interstitial H near the interface of Si3N4 on the polar faces of Al0.25Ga0.75N, 5.7 Å into the amorphous Si3N4 from interface 2, the N face, (000-1), of Al0.25Ga0.75N against Si3N4, bonded to 1 N at charge +1, bonded to 1 Si at charge -1 | TASK (remark: one site in one model; shallow levels aren't counted; the defect moves or rebonds away from this site; its depth differs with its charge) | energetically favoured charge state with EF at the top of the Al0.25Ga0.75N valence band: 1 e | q(EF = E_CBM), Al0.25Ga0.75N: -1 e
Ga_Si near the SiO2/Al0.25Ga0.75N polar-face interfaces, 1.2 Å into the amorphous SiO2 from interface 2, the N face, (000-1), of Al0.25Ga0.75N against SiO2, at a site bonded to 1 N + 3 O | hybrid DFT (HSE06) (remark: one site in one model; shallow levels aren't counted; includes a wider rearrangement of the stack) | energetically favoured charge state with EF at the top of the Al0.25Ga0.75N valence band: 1 e | q(EF = E_CBM), Al0.25Ga0.75N: -1 e